Simulation summary

formula; system; theory; remark; quadrupole coupling C_Q of ¹⁷O [MHz]
amorphous InGaZnO4 generated with a cooling rate of 270 K/ps; "O atom (bonded to 2 In and 1 Zn; 2.28 Å from the defect) at an O vacancy holding one H (charge +1; as H on metal; the missing O was bonded to 1 In and 3 Zn; nearest metals Zn at 1.9 Å, Zn at 2.3 Å, In at 2.6 Å, Zn at 2.9 Å and Ga at 3.2 Å)"; HSE06 on r2SCAN geometries; "such values missed their lab check; a learned potential made the glass; includes a lasting rearrangement of the glass"; 6.05